At the r2SCAN+U level, K2Ni3O2(AsO4)2 (space group R-3m) shows a crystal density of 3.53 g cm⁻³, an energy relative to competing phases of 51 meV/atom and a total density of states (TDOS) at EF of 0.16 per eV per atom.